Computed values

Q: What does PBEsol give for sodium bismuth titanate (NaBiTi2O6) (P4/mmm)?
A: The shear modulus (Hill average) is 89.20 GPa, the Young's modulus (Hill average) is 231.4 GPa, the elastic constant C11 is 316.8 GPa, the elastic constant C12 is 104.2 GPa and the elastic constant C13 is 135.3 GPa.

Task: estimate the MEAM (force field) result for MnCoNi2 (Pmmm).
Answer: shear modulus (Hill average) 72.25 GPa, Young's modulus (Hill average) 191.4 GPa and highest zone-centre vibration of the computed cell 291.6 cm⁻¹

Q: What does PBEsol give for ordered AlP0.5As0.5 (P-4m2)?
A: The shear modulus (Hill average) is 42.55 GPa, the Young's modulus (Hill average) is 108.3 GPa, the elastic constant C11 is 144.8 GPa, the elastic constant C12 is 33.51 GPa and the elastic constant C13 is 60.08 GPa.

Task: estimate the MACE-MPA-0+D3(BJ) (machine-learned potential) result for PbBi2TiO6 (R3).
Answer: shear modulus (Hill average) 14.58 GPa, Young's modulus (Hill average) 41.18 GPa, elastic constant C11 147.3 GPa, elastic constant C12 129.7 GPa, elastic constant C13 54.95 GPa and elastic constant C33 64.64 GPa

Task: estimate the SevenNet-l3i5 (machine-learned potential) result for ordered Mg0.75Zn0.25O (P4/mmm).
Answer: shear modulus (Hill average) 89.24 GPa, Young's modulus (Hill average) 222.9 GPa, energy relative to the R-3m structure -2.45 meV/atom, Poisson's ratio (Hill average) 0.249, longitudinal speed of sound in a polycrystal 7.891 km/s and transverse speed of sound in a polycrystal 4.562 km/s

Q: What does GFN1-xTB (tight binding) give for zinc blende Si0.5Ge0.5?
A: The shear modulus (Hill average) is 39.18 GPa, the Young's modulus (Hill average) is 100.4 GPa, the elastic constant C11 is 114.5 GPa, the elastic constant C12 is 57.30 GPa and the elastic constant C44 is 48.37 GPa.

Task: estimate the PET-OMat-S (machine-learned potential) result for Mg6Zn2GaN (P4/mmm).
Answer: shear modulus (Hill average) 15.60 GPa, Young's modulus (Hill average) 41.52 GPa, elastic constant C11 89.63 GPa, elastic constant C12 12.17 GPa, elastic constant C13 15.69 GPa and elastic constant C33 103.6 GPa

Q: What does PET-OMat-S (machine-learned potential) give for CdZn5S3Se3 (Cm)?
A: The shear modulus (Hill average) is 25.89 GPa, the Young's modulus (Hill average) is 67.67 GPa, the Poisson's ratio (Hill average) is 0.307, the longitudinal speed of sound in a polycrystal is 4.455 km/s, the transverse speed of sound in a polycrystal is 2.352 km/s and the elastic Debye temperature is 275.9 K.

Task: estimate the PET-OMAD-S+D3(BJ) (machine-learned potential) result for ordered Hf0.8Zr0.2S0.4Se1.6 (P-3m1).
Answer: shear modulus (Hill average) 32.74 GPa, Young's modulus (Hill average) 79.00 GPa, elastic constant C11 116.6 GPa, elastic constant C12 23.32 GPa, elastic constant C13 17.61 GPa and elastic constant C33 67.75 GPa

Q: What does MACE-MPA-0 (machine-learned potential) give for Fe3NiN (Pm-3m)?
A: The shear modulus (Hill average) is 93.05 GPa, the Young's modulus (Hill average) is 242.8 GPa, the elastic constant C11 is 330.1 GPa, the elastic constant C12 is 145.8 GPa, the elastic constant C44 is 93.66 GPa and the Poisson's ratio (Hill average) is 0.305.

Task: estimate the MACE-MPA-0 (machine-learned potential) result for TiReFeNi (P4mm).
Answer: shear modulus (Hill average) 45.76 GPa, Young's modulus (Hill average) 126.7 GPa, elastic constant C11 201.6 GPa, elastic constant C12 184.6 GPa, elastic constant C13 159.2 GPa and elastic constant C33 229.8 GPa

Q: What does MACE-MPA-0 (machine-learned potential) give for Hf4AuAgAl6 (C2/m)?
A: The shear modulus (Hill average) is 81.62 GPa, the Young's modulus (Hill average) is 206.5 GPa, the Poisson's ratio (Hill average) is 0.265, the longitudinal speed of sound in a polycrystal is 5.245 km/s, the transverse speed of sound in a polycrystal is 2.966 km/s and the elastic Debye temperature is 377.5 K.

Task: estimate the PET-OMAD-S (machine-learned potential) result for YSc3P4 (R-3m).
Answer: shear modulus (Hill average) 62.34 GPa, Young's modulus (Hill average) 152.3 GPa, elastic constant C11 168.6 GPa, elastic constant C12 42.97 GPa, elastic constant C13 60.73 GPa and elastic constant C33 153.5 GPa

Task: estimate the PET-OMat-S (machine-learned potential) result for InGa2N2As (P3m1).
Answer: shear modulus (Hill average) 39.76 GPa, Young's modulus (Hill average) 104.6 GPa, elastic constant C11 147.4 GPa, elastic constant C12 70.69 GPa, elastic constant C13 54.07 GPa and elastic constant C33 198.9 GPa

Task: estimate the PBE result for ordered InP0.5As0.5 (C2) (remark: doubtful).
Answer: shear modulus (Hill average) 23.79 GPa, Young's modulus (Hill average) 62.18 GPa, Poisson's ratio (Hill average) 0.307, Vickers hardness (empirical estimate) 3.592 GPa, longitudinal speed of sound in a polycrystal 4.142 km/s and transverse speed of sound in a polycrystal 2.187 km/s

Q: What does MACE-MPA-0 (machine-learned potential) give for W2CGe (P6_3/mmc)?
A: The shear modulus (Hill average) is 82.01 GPa, the Young's modulus (Hill average) is 219.6 GPa, the elastic constant C11 is 330.1 GPa, the elastic constant C12 is 151.8 GPa, the elastic constant C13 is 189.3 GPa and the elastic constant C33 is 322.9 GPa.